First-principles data

α-quartz SiO2, silicon monovacancy (VSi), lowest-energy configuration for each charge state; HSE06 (remark: depends on the cell's size; not checked against measurements); formation energy relative to the unstrained crystal at -1.5% hydrostatic volume strain, defect charge 0: -57 meV; formation energy relative to the unstrained crystal at +1.5% hydrostatic volume strain, defect charge 0: 68 meV; change in defect formation energy at -2% biaxial strain in the (001) plane for charge state 0: 94 meV; formation energy at -1% strain under [100] uniaxial stress relative to the unstrained crystal, charge state 0, energetically most favourable orientation: -75 meV; formation energy at +1% strain under [100] uniaxial stress relative to the unstrained crystal, charge state 0, energetically most favourable orientation: -107 meV